DFT results

[DFT-PBEsol] Fe3NiO4 (space group Pmmm), +1% biaxial strain in the (001) plane (remark: doubtful): density of electronic states g(E) within roughly 0.2 eV on either side of the Fermi level = 0.736 states/eV per atom, spin polarisation in the vicinity of the Fermi level = -82.51 %, energy difference ΔE with respect to the unstrained lattice = 0.794 meV per atom
[RPBE] ReWP₄ (space group Cm, no. 8): density of electronic states g(E) within roughly 0.2 eV on either side of the Fermi level = 0.342 states/eV per atom
[DFT-PBE] Ni₂TiSrP₂ (space group R3m, no. 160): density of electronic states g(E) within roughly 0.2 eV on either side of the Fermi level = 0.375 states/eV per atom
[DFT-PBEsol] Ga₃PtCe (space group I-4m2, no. 119) (remark: doubtful): density of electronic states g(E) within roughly 0.2 eV on either side of the Fermi level = 1.323 states/eV per atom, spin polarisation in the vicinity of the Fermi level = 57.67 %
[DFT-PBE] CoRuMoNb (space group Pmmm, no. 47), biaxial ε∥ = +1.2%, (001) plane: density of electronic states g(E) within roughly 0.2 eV on either side of the Fermi level = 1.147 states/eV per atom, Fermi velocity averaged over the Fermi surface = 4.194 10⁵ m/s, average in-plane stress (tensile positive) = 2.338 GPa
[DFT (LDA)] Ti₅CN₄ (space group C2/m, no. 12): density of electronic states g(E) within roughly 0.2 eV on either side of the Fermi level = 0.333 states/eV per atom
[DFT-PBE] Sr2MgReSe6 (space group Fm-3m): density of electronic states g(E) within roughly 0.2 eV on either side of the Fermi level = 0.786 states/eV per atom
[optB86b-vdW] Al3B5C (space group Amm2), +3% biaxial strain in the (001) plane: density of electronic states g(E) within roughly 0.2 eV on either side of the Fermi level = 0.183 states/eV per atom